Compound; Symmetry; Case; Method; Remark; Result
cubic B1 P1; F-43m; under [111] uniaxial tensile stress; r²SCAN; not checked against measurements; engineering tensile strain at the peak stress 15 %
baddeleyite-type HfO2; -; La_Hf-Zr_Hf, M_tot = 1 μ_B at q = 0, M_tot = 0 μ_B at q = -1; r²SCAN; such values missed their lab check; "effective phonon energy (charge 0, along the 0/-1 configuration coordinate) 21 meV; relaxation energy (charge -1, from the geometry of charge 0) 1.19 eV; Huang Rhys factor (charge -1, from the geometry of charge 0) 37; effective phonon energy (charge -1, along the 0/-1 configuration coordinate) 27 meV; emission width at 0 K (electron capture at charge 0) 0.56 eV"
CH3CHOH adsorbed on a (111) iridium surface already carrying 1.9 ethylcyclopentadienyl ligands per square nanometer; -; lateral cell area: 1.61 nm²; rev-vdW-DF2; "this method missed its lab check on clean surfaces; the clean surface's cell may differ in width"; change in adsorption energy from the clean surface (positive if weaker) 0.18 eV
Al2O3/As-terminated In0.5Ga0.5As(001); -; "Ga atom (bonded to 1 O at 1.81 Å and 3 As at 2.55 to 2.65 Å; bonded to the added O; 2.0 Å into the In0.5Ga0.5As from the interface) at an As dangling bond (backed by one Al, one Ga and one In) with O in place of the As (charge 0; 0.7 Å into the In0.5Ga0.5As from the interface) in a stack"; HSE06; "one small model of the interface; the alloy is an ordered stand-in"; intrinsic-atomic-orbital (IAO) charge of Ga (ground state) 0.50 e
near-interface H_i at the GaN(0001)/Al2SiO5 interface; -; 3.9 Å inside GaN from interface 1, where its (0001) Ga face meets Al2SiO5, bonds to 1 N in charge state +1 and to 3 Ga in charge state -1; r²SCAN; "one site in one model; a metastable level in HSE06; the H stays a proton, with its electrons on the stack's own atoms; its depth differs with its charge; the same calculation in HSE06 missed its lab check"; transition level above valence band of GaN (0/-1) 1.61 eV
amorphous Ta2O5 surface at a coverage of 4.7 OH per nm²; -; "Hf atom (in C7H12HfNO; bonded to N, O and 5 C, and to 2 O of the surface) of the adsorbed product of the step O-Hf(C5H5)(NMe2)2* + H2O → O-Hf(C5H5)(NMe2)(OH)* + HNMe2 (earlier: HfCp(NMe2)3 binds at O-H and loses NMe2 as HNMe2), surface coverage 0.79 nm⁻²"; r2SCAN ΔSCF on r2SCAN+rVV10 geometries; "not checked against measurements; one small patch, and a learned potential made the glass; the surface is metastable, as it has a lower form; the product may have lower forms; less sure for a transition metal in a compound"; "core-level Hf 4f7/2 binding-energy shift (relative to Hf bonded to 3 N and 5 C in gaseous HfCp(NMe2)3) 0.66 eV; initial-state part of the Hf 4f7/2 shift (relative to Hf bonded to 3 N and 5 C in gaseous HfCp(NMe2)3) 1.49 eV; final-state (screening) part of the Hf 4f7/2 shift (relative to Hf bonded to 3 N and 5 C in gaseous HfCp(NMe2)3) -0.83 eV"
Si(111), with one OH on each top Si atom; -; ordered monolayer of the aminosilane C12H29NSi (O-H* + R-SiMe2(NMe2) → O-SiMe2R* + HNMe2, R = octyl), areal density 3.13 nm⁻², 2-molecule supercell; optB88-vdW on rev-vdW-DF2 geometries; "not checked against measurements; includes a rearrangement of the surface"; reaction energy per molecule (from the uncoated surface and the gas, negative if favourable) -1.24 eV
gas-phase protolysis Ti(N(CH3)2)3Cp + HI → Ti(N(CH3)2)2CpI + HN(CH3)2; -; -; transition-state theory with Eckart tunneling on ωB97M-V//ωB97X-D3(BJ); "this method missed its lab check on rates; in ωB97M-V at 300 °C it's limited by collisions, so only an upper bound; overstated, as the saddle lies below the reactants"; "log10 of the rate constant in cm³ molecule⁻¹ s⁻¹ (100 °C, high-pressure limit) -9.6; log10 of the rate constant in cm³ molecule⁻¹ s⁻¹ (200 °C, high-pressure limit) -9.6; log10 of the rate constant in cm³ molecule⁻¹ s⁻¹ (300 °C, high-pressure limit) -9.5; log10 of the rate constant in cm³ molecule⁻¹ s⁻¹ (400 °C, high-pressure limit) -9.5"
clean rutile SnO2(110); -; ordered monolayer of the sulfonic acid C18H38O3S (R-SO3H → RSO3* + H*, R = octadecyl, H* on a surface anion), areal density 2.33 nm⁻², 1-molecule supercell; rev-vdW-DF2; "this kind of calculation missed its lab check; sensitive to the slab's thickness; such changes were mostly too negative"; change in work function on coating (the step in the vacuum level, with no band bending) -1.19 eV
Nb2N; P-31m; V migration by the interstitial mechanism; r²SCAN; -; "Bader charge of V (at the transition state) 0.07 e; magnetic moment of V (at the transition state) 0 μB; relaxation volume (at the transition state) 15.3 Å³; shortest V-N distance (at the transition state) 2.16 Å; shortest V-Nb distance (at the transition state) 2.19 Å"
adsorbed CH3NH on Al-terminated Ni2Al3(10-11); -; -; rev-vdW-DF2; this method missed its lab check; formation energy (against CH4(g), NH3(g) and H2(g)) -0.70 eV
alpha-quartz SiO2; P3221; N_O-Zr_Si, charge +2, spin 1/2, about C1 symmetry, nucleus: Si with 3 O at 1.58 to 1.69 Å and 1 N at 1.79 Å, 1.79 Å from the atom with the most spin; r2SCAN on HSE06 geometries; the isotropic part lacks core polarization; "isotropic ²⁹Si hyperfine coupling a 16.3 MHz; axial ²⁹Si hyperfine coupling b (A∥ = a + 2b) -1.51 MHz"
ZnEt2 adsorbed on bare α-Al2O3(1-102); -; molecular adsorption, coverage 0.82 nm⁻²; rev-vdW-DF2//r2SCAN+rVV10; not checked against measurements; adsorption energy (negative if bound) -1.25 eV
bare Co(0001); -; "surface Co atom (bonded to 9 Co, and to O of the adsorbate; 0.1 Å above the adsorbate-free surface's top heavy atom) beside the adsorbed product of the step OMe* → H2C=O* + H* (earlier: OMe is adsorbed alone), coverage 1.19 per nm²"; PBEsol ΔSCF on r2SCAN+rVV10 geometries; "its calibration, in a metal, may not carry over; the product may have lower forms; about the mean of a spin-split line"; core-level Co 2p3/2 binding energy (from the Fermi level, calibrated to one measured line) 778.23 eV
reaction Rh(acac)(CO)2(g) + 1/2 CH3OH(g) → Rh(s) + Hacac(g) + 1/2 HCHO(g) + 2 CO(g); -; Hacac: acetylacetone (enol), acac: acetylacetonate; r2SCAN+rVV10//rev-vdW-DF2; this method missed its lab check, putting depositions too far uphill; "electronic reaction energy 1.85 eV; reaction free energy with each gas at 1 bar (200 °C) 0.28 eV; reaction free energy with each gas at 1 bar (300 °C) -0.01 eV; reaction free energy with each gas at 1 bar (400 °C) -0.29 eV"
N-doped diamond (Fd-3m) with [N] = 5.5×10²¹ cm⁻³ (3.12 at.% on C sites); -; non-SOC calculation, ordered array of charge-neutral dopants, undoped r2SCAN cell parameters, dopant point group 3m; LAK on r2SCAN geometries; not checked against measurements; "calculated mean energy of the majority-spin N p level in the gap (above the valence band edge) 2.47 eV; calculated bottom of the majority-spin N p level in the gap (above the valence band edge) 2.17 eV; calculated top of the majority-spin N p level in the gap (above the valence band edge) 2.79 eV; filling of the majority-spin N p level in the gap 100 %; share on N of the majority-spin N p level in the gap 28 %"
amorphous Si2N2O surface bearing 1.7 NH2 groups, 3.4 OH groups and 3.4 NH groups per square nanometer; -; etch step (*N)(*O)2Si(OH) + H2O(g) → (*O)2Si(OH)2 + *NH (H2O breaking the Si-N back bond, with a neighbouring group of the surface as the proton's relay), reaction site: Si, initial bonds to O: 1.62, 1.63 and 1.63 Å, to N: 1.71 Å, bond broken: 1.71 Å, cell area: 1.18 nm²; HSE06-D3(BJ)//r2SCAN+rVV10; "its edge-sharing tetrahedra may be unusually reactive; one patch of a glass that a learned potential made; one site of one small amorphous model; the surface is metastable, as it has a lower form"; calculated gap of the thin slab with its surface states (with the products adsorbed) 5.27 eV
polar orthorhombic (Pca21) Hf0.5Zr0.5O2 with Ba on 6.25% of the cation sites and Nb on 12.5% of the cation sites; -; stress-free, one quasi-random Hf13Zr13Nb4Ba2O64 cell; HSE06; -; "mean static permittivity (at fixed strain) 28.3; static permittivity along the long axis a (at fixed strain) 23.8; static permittivity along b (at fixed strain) 31.6; static permittivity along the polar axis c (at fixed strain) 29.4"
wurtzite BeO; P63mc; B_Be center, M_tot = 0 μ_B at q = -1, M_tot = 1 μ_B at q = -2; HSE06; "it has rearranged away from the named sites; one charge is never the lowest (negative U); from an extrapolated curve; such values missed their lab check"; "relaxation energy (charge -2, from the geometry of charge -1) 3.92 eV; Huang Rhys factor (charge -2, from the geometry of charge -1) 69"
Bi at the Cu(111)/Ti(0001) coincidence interface; -; 1 solute per 0.66 nm², 4:3 surface unit cell match, twist angle 30°, Ti strain -0.6% and -0.6%; RPBE; "the same calculation in r2SCAN missed its lab check; an idealized interface, with no sites tried inside the Ti; the conductor would break within itself first"; Rice-Wang change in the work of separation per solute atom (negative if embrittling) (solute on the Cu fracture surface) -1.81 eV
a-InGaZnO (In:Ga:Zn = 1:1:2); -; "11 O atoms (those within 4 Å of the defect) at an O vacancy (charge 0; the missing O was bonded to 2 Ga and 1 Zn; nearest metals Ga at 1.5 Å, Ga at 1.7 Å, Zn at 2.0 Å, Zn at 3.5 Å and Ga at 3.6 Å)"; r²SCAN; "not checked against measurements; a learned potential made the glass"; mean initial-state O 1s binding-energy shift (relative to the same atoms without the defect) 0.02 eV
a-InGaZnO (In:Ga:Zn = 3:2:1); -; "In atom (with a share of the trapped electrons; neighbours O at 2.13, 2.20, 2.23, 2.23 and 2.42 Å; nearest metal Ga at 3.07 Å; 1.98 Å from the defect) at an O vacancy (charge 0; the missing O was bonded to 3 In and 1 Ga; nearest metals Ga at 1.6 Å, In at 2.0 Å, In at 2.6 Å, In at 2.6 Å and In at 3.6 Å)"; LAK on r2SCAN geometries; "such values missed their lab check, which had only other elements; a learned potential made the glass"; "quadrupole coupling C_Q of ¹¹⁵In 151 MHz; field-gradient asymmetry η 0.02"
OH-covered m-ZrO2(001) with 7.5 nm⁻² bridge-bonded OH, after one-for-one Cl-for-OH exchange of 5.6 OH nm⁻²; -; A = 1.07 nm² per surface cell; rev-vdW-DF2//r2SCAN+rVV10; -; shift of the vacuum level from the unmodified surface (against the potential deep in the slab) 0.90 eV
gas-phase protolysis Ti(CH3)2Cp2 + HCl → Ti(CH3)Cp2Cl + CH4; -; -; ωB97X-D3(BJ); -; "Ti-C distance (reacting bond in the first reactant) 2.14 Å; Ti-C Mayer bond order (reacting bond in the first reactant) 1.11; Hirshfeld charge on the Ti in the first reactant 0.34 e; H-Cl distance (reacting bond in the second reactant) 1.28 Å; H-Cl Mayer bond order (reacting bond in the second reactant) 0.99"
SiO2 on biaxially strained Si0.5Ge0.5(001) (in-plane lattice constant of Si); -; Si dangling bond (backed by two Si and one Ge, a centre of the Pb family) near the interface, 0.9 Å into the Si0.5Ge0.5 from interface 1, total charge 0, reaction: Si-H + HF → Si-F + H2; RPBE; "one path at one site in one model; the products have a lower arrangement; not checked against measurements"; "reverse barrier 1.80 eV; reaction energy (final less initial state) -0.40 eV"
a-InGaZnO (In:Ga:Zn = 1:1:4); -; 84 O atoms, defect-free, melt-quenched sample 6; r²SCAN; "such values missed their lab check; a learned potential made the glass"; "mean size of the quadrupole coupling C_Q of ¹⁷O (over all) 3.01 MHz; mean size of the quadrupole coupling C_Q of ¹⁷O (over the 25 bonded to 3 metals) 4.43 MHz; mean size of the quadrupole coupling C_Q of ¹⁷O (over the 59 bonded to 4 metals) 2.41 MHz"
4H-SiC; P63mc; Ru_i center, M_tot = 1 μ_B at q = -1, M_tot = 0 μ_B at q = -2; DD-r2SCAN + one-dimensional multiphonon theory with HSE06 coupling; "the carrier changes its orbital on the way; such values missed their lab check badly, and real capture can be far faster"; direct multiphonon capture cross-section at 300 K (electron capture at charge -1) 2.6e-17 cm²
cubic Al; Fm-3m; O_i-V_Al; r²SCAN; -; "relaxation volume (216-site supercell) 4.6 Å³; distance from the defect atom to the nearest Al atom 1.80 Å; distance from the O defect atom to the center of the vacant site 1.75 Å"
zincite (ZnO); -; Ag_Zn-N_O, charge -1, C3v symmetry, local vibrational mode: the only one, 2-fold degenerate; r²SCAN; its lab check passed, but had no case like this; "harmonic wavenumber 629 cm-1; harmonic wavenumber (¹⁵N in place of ¹⁴N at the defect's N) 612 cm-1"
Zr adsorbed on free-standing single-layer 2H-MoTe2; -; -; HSE06; "the same atoms are lower as another defect; may be a broken-symmetry spin state; such sites, shapes and spins missed their lab check"; net spin moment (charge 0) 2 μB
wurtzite GaN; P63mc; interstitial Rh, charge +1, spin 1, about C3v symmetry, nucleus: N with 4 Ga at 1.94 to 1.95 Å, 5.52 Å from the atom with the most spin, mean of 3 alike; r2SCAN on HSE06 geometries; in a test radical the isotropic part was over 25% off the all-electron value; "isotropic ¹⁴N hyperfine coupling a 1.54 MHz; axial ¹⁴N hyperfine coupling b (A∥ = a + 2b) 0.21 MHz"
CC(O)CHC(CF)O adsorbate on Al/Cu-terminated η2-CuAl(001) slab (axes b < c < a); -; -; rev-vdW-DF2; "the surface itself rearranges; some starts fell apart, so it may be short-lived"; "shortest bond from adsorbate C to surface Al 1.94 Å; shortest bond from adsorbate C to surface Cu 2.02 Å; shortest bond from adsorbate O to surface Al 1.82 Å; shortest bond from adsorbate F to surface Al 1.88 Å; longest C-C bond length within the adsorbate 1.47 Å; C-O bond length within the adsorbate 1.35 Å"